Crystal & Functional & Result \\
\hline
the gas-phase ligand exchange MoBr4 + SiH2Cl2 → MoHBr3 + SiHBrCl2 & ωB97X-D3(BJ) & d(Mo-Br) for the reacting bond of reactant 1 2.36 Å; Mayer bond order in reactant 1 of the Mo–Br bond involved in the reaction 1.17; first reactant's Hirshfeld charge on molybdenum 0.49 e; reacting Si-H bond distance in reactant 2 1.47 Å; second-reactant Mayer bond order for the Si–H bond that undergoes reaction 0.94; Hirshfeld charge on Si in the second reactant 0.35 e \\
silyl-transfer reaction MoO2Br2 + Si2Cl6 → MoO2(SiCl3)Br + SiBrCl3 in the gas phase & ωB97X-D3(BJ) & d(Mo-Br) for the reacting bond of reactant 1 2.38 Å; Mayer bond order in reactant 1 of the Mo–Br bond involved in the reaction 1.03; first reactant's Hirshfeld charge on molybdenum 0.83 e; reacting Si–Si bond distance in reactant 2 2.31 Å; MBO of the reacting Si–Si bond in reactant 2 0.90; Si Hirshfeld charge (reaction site, second reactant) 0.24 e \\